Simulation summary

Se at the O position (SeO) in alpha-quartz SiO2 in P3221 (total magnetization (μB): 1 for q = +1, 0 for q = 0) was studied in hybrid DFT (HSE06), where its configuration coordinate displacement ΔQ for the +1/0 transition equals 1.76 amu^½ Å and its maximum atomic displacement between charge states +1 and 0 equals 0.12 Å.
Within r2SCAN+rVV10, a substrate-free HfO2 film with a thickness of 8 cation layers, cut parallel to the (011) plane of the polar Pca21 crystal (c as the polar axis, uptake of 2 H2O per surface in a 37 Å² cell) (remark: not checked against measurements; sensitive to the arrangement of H; the k-mesh can miss a band edge) is found to have an IE (positive polar face) of 3.88 eV, an ionization potential (IP) of the negative polar face of 6.32 eV, an EA (positive polar face) of 0.87 eV, an electron affinity E_vac − E_C on the side with negative bound polarization charge of 3.31 eV and a calculated band gap (counting any surface states) of 3.01 eV.
Within vdW-DF2, 2-butyne adsorbed on bare Cu(111) (molecularly adsorbed at 1.14 per nm²) is found to have a shortest C(adsorbate)-Cu(surface) bond length of 2.14 Å.
Within HSE06-D3(BJ)//r2SCAN+rVV10, the etch step (*Ge)2GeF2 + HF(g) → (*Ge)GeF3 + *GeH (HF breaking the Ge-Ge back bond; once the site has reacted with 1 HF) on Si0.5Ge0.5(100)-(2×1), with one H on each dimer atom (1.22 nm² cell) (remark: r2SCAN+rVV10 missed its lab check on barriers; one random arrangement of the alloy) is found to have an activation energy from the adsorbed state of 2.02 eV, an E_TS relative to the separated reactants of 1.63 eV and an activation barrier in the reverse direction of 1.58 eV.